With r²SCAN, we obtain for tetragonal Ru2WAl (space group No. 123) a Bader partial charge averaged over Ru sites of -1.40 e, a Bader partial charge averaged over W sites of 0.74 e and a Bader partial charge averaged over Al sites of 2.05 e. With r²SCAN, we obtain for tetragonal Rh4IrPt4 (space group No. 139) a Bader partial charge averaged over Rh sites of 0.16 e, a Bader partial charge averaged over Ir sites of 0.06 e and a Bader partial charge averaged over Pt sites of -0.17 e. With r²SCAN+rVV10, we obtain for trigonal ordered CsGdSe1.5S0.5 (space group No. 156) a Bader partial charge averaged over Cs sites of 0.77 e, a Bader partial charge averaged over Gd sites of 1.89 e, a Bader partial charge averaged over Se sites of -1.32 e and a Bader partial charge averaged over S sites of -1.38 e. Calculations on Ag2CuAlS4 (space group I-4) with r²SCAN yield a Bader partial charge averaged over Ag sites of 0.50 e, a Bader partial charge averaged over Cu sites of 0.67 e, a Bader partial charge averaged over Al sites of 2.33 e and a Bader partial charge averaged over S sites of -1.00 e. With r²SCAN+rVV10, we obtain for triclinic C8H14Cl5InN6O3 (space group No. 2) a Bader partial charge averaged over In sites of 1.79 e, a Bader partial charge averaged over C sites of 0.93 e, a Bader partial charge averaged over O sites of -1.25 e, a Bader partial charge averaged over N sites of -1.33 e, a Bader partial charge averaged over H sites of 0.42 e and a Bader partial charge averaged over Cl sites of -0.68 e. With r²SCAN, we obtain for orthorhombic LaMn2B6 (space group No. 71) a Bader partial charge averaged over La sites of 1.49 e, a Bader partial charge averaged over Mn sites of 0.80 e and a Bader partial charge averaged over B sites of -0.51 e. With r²SCAN+rVV10, we obtain for hexagonal KTaSe3 (space group No. 186) a Bader partial charge averaged over K sites of 0.86 e, a Bader partial charge averaged over Ta sites of 1.84 e and a Bader partial charge averaged over Se sites of -0.90 e. With r²SCAN+rVV10, we obtain for trigonal RbKThCl6 (space group No. 163) a Bader partial charge averaged over Rb sites of 0.89 e, a Bader partial charge averaged over K sites of 0.87 e, a Bader partial charge averaged over Th sites of 2.63 e and a Bader partial charge averaged over Cl sites of -0.73 e. Calculations on monoclinic barium bismuthate (BaBiO3) (space group No. 12) with r²SCAN yield a Bader partial charge averaged over Ba sites of 1.60 e, a Bader partial charge averaged over Bi sites of 2.17 e and a Bader partial charge averaged over O sites of -1.26 e. With r²SCAN, we obtain for cubic Eu2Pt2O7 (space group No. 227) a Bader partial charge averaged over Eu sites of 2.10 e, a Bader partial charge averaged over Pt sites of 1.64 e and a Bader partial charge averaged over O sites of -1.07 e. Calculations on hexagonal Y3IrAgAuIn3 (space group No. 174) with r²SCAN yield a Bader partial charge averaged over Y sites of 1.69 e, a Bader partial charge averaged over Ir sites of -2.10 e, a Bader partial charge averaged over Ag sites of -0.89 e, a Bader partial charge averaged over Au sites of -1.54 e and a Bader partial charge averaged over In sites of -0.18 e. With r²SCAN, we obtain for Ba3Cu (space group P4/mmm) a Bader partial charge averaged over Ba sites of 0.48 e and a Bader partial charge averaged over Cu sites of -1.43 e. With r²SCAN, we obtain for orthorhombic Y2HfCo2 (space group No. 71) a Bader partial charge averaged over Y sites of 1.46 e, a Bader partial charge averaged over Hf sites of 0.39 e and a Bader partial charge averaged over Co sites of -1.66 e. Calculations on orthorhombic Sc4PBr6 (space group No. 55) with r²SCAN+rVV10 yield a Bader partial charge averaged over Sc sites of 1.66 e, a Bader partial charge averaged over P sites of -2.19 e and a Bader partial charge averaged over Br sites of -0.74 e. Calculations on Ba3Si2P4 (space group C2/c) with r²SCAN+rVV10 yield a Bader partial charge averaged over Ba sites of 1.37 e, a Bader partial charge averaged over Si sites of 1.42 e and a Bader partial charge averaged over P sites of -1.74 e. With r²SCAN, we obtain for tetragonal Ca2PtCu3Ge4 (space group No. 115) a Bader partial charge averaged over Ca sites of 1.42 e, a Bader partial charge averaged over Pt sites of -1.08 e, a Bader partial charge averaged over Cu sites of -0.24 e and a Bader partial charge averaged over Ge sites of -0.26 e. With r²SCAN, we obtain for orthorhombic Y2Rh2CuSi3 (space group No. 38) a Bader partial charge averaged over Y sites of 1.75 e, a Bader partial charge averaged over Rh sites of -1.08 e, a Bader partial charge averaged over Cu sites of -0.88 e and a Bader partial charge averaged over Si sites of -0.16 e. With r²SCAN+U, we obtain for rhombohedral Ni2(OH)3Cl (space group No. 166) a Bader partial charge averaged over Ni sites of 1.33 e, a Bader partial charge averaged over O sites of -1.24 e, a Bader partial charge averaged over H sites of 0.58 e and a Bader partial charge averaged over Cl sites of -0.68 e. Calculations on monoclinic Sc3NiRh (space group No. 11) with r²SCAN yield a Bader partial charge averaged over Sc sites of 1.44 e, a Bader partial charge averaged over Ni sites of -1.51 e and a Bader partial charge averaged over Rh sites of -2.79 e. Calculations on rhombohedral Bi3InS6 (space group No. 160) with r²SCAN+rVV10 yield a Bader partial charge averaged over Bi sites of 1.32 e, a Bader partial charge averaged over In sites of 1.40 e and a Bader partial charge averaged over S sites of -0.89 e. With r²SCAN, we obtain for monoclinic Zr2CoBi (space group No. 11) a Bader partial charge averaged over Zr sites of 1.37 e, a Bader partial charge averaged over Co sites of -1.53 e and a Bader partial charge averaged over Bi sites of -1.22 e. Calculations on apatite-type NaSr3Y(PO4)3F (space group No. 147) with r²SCAN yield a Bader partial charge averaged over Na sites of 0.90 e, a Bader partial charge averaged over Sr sites of 1.69 e, a Bader partial charge averaged over Y sites of 2.34 e, a Bader partial charge averaged over P sites of 3.86 e, a Bader partial charge averaged over O sites of -1.59 e and a Bader partial charge averaged over F sites of -0.86 e. Calculations on K3La2AcSe6 (space group C2/m) with r²SCAN+rVV10 yield a Bader partial charge averaged over K sites of 0.80 e, a Bader partial charge averaged over La sites of 1.86 e, a Bader partial charge averaged over Ac sites of 2.00 e and a Bader partial charge averaged over Se sites of -1.35 e. Calculations on Nb2V4Ga3N3 (space group C2/c) with r²SCAN yield a Bader partial charge averaged over Nb sites of 1.27 e, a Bader partial charge averaged over V sites of 1.17 e, a Bader partial charge averaged over Ga sites of -0.68 e and a Bader partial charge averaged over N sites of -1.72 e.